Calculated properties

1. trigonal ScBN2 (P3m1): vdW-DF-cx (remark: doubtful: it includes the strain energy of another functional's geometry) formation energy -1.07 eV/atom